Calculated properties

Q: What does r2SCAN+rVV10 give for a surface Ru atom (bonded to 6 Al and 4 Ru, and to C of the adsorbate; 0.1 Å above the adsorbate-free surface's top heavy atom; one of 2 alike) beside intact adsorbed thiophene on pristine RuAl(110) (1.00 nm⁻² coverage) (remark: at best metastable, as a reacted form is lower)?
A: The shortest Ru–Al bond length is 2.55 angstrom, the d_max(Ru–Al) is 2.64 angstrom, the shortest Ru–Ru bond is 2.93 angstrom, the d_max(Ru–Ru) is 3.08 angstrom and the d(Ru–C_ads) is 2.15 angstrom.

Q: What does rev-vdW-DF2 give for H2O adsorbed on Si-terminated TaSi2(10-12) (remark: this method missed its lab check on binding energies)?
A: The ΔG_ads (harmonic approximation, 200 °C, 10 Pa) is 0.65 eV, the ΔG_ads (harmonic approximation, 300 °C, 10 Pa) is 0.86 eV and the ΔG_ads (harmonic approximation, 400 °C, 10 Pa) is 1.07 eV.

Q: What does DFT-HSE06 give for a germanium-on-selenium substitution (GeSe) in 3R-indium monoselenide (lattice site of multiplicity 3 and Wyckoff letter a, bonded to 3 In, bond lengths averaging 2.65 Å) (remark: a further charge may be stable)?
A: The maximum stable charge state, q_max is 0.00 e.

Task: estimate the transition-state theory on HSE06-D3(BJ)//r2SCAN+rVV10 result for the reaction Si-H* + MoO2Cl2 → Si-MoO2Cl* + HCl on H-terminated Si(110) (one H per top-layer Si atom) (10 Pa gas pressure, 1.25 nm² cell) (remark: r2SCAN+rVV10 missed its lab check on sticking probabilities; a higher saddle may lie on the way; a spin crossing wasn't calculated; from a constrained structure, not a true saddle; with estimated vibrations).
Answer: Arrhenius activation energy at 250 °C, relative to the adsorbed state 0.71 eV, base-10 logarithm of the unimolecular rate constant from the adsorbed state in s⁻¹ at 250 °C 5.0 and log10 γ (γ = reaction probability per collision) at 250 °C -7.5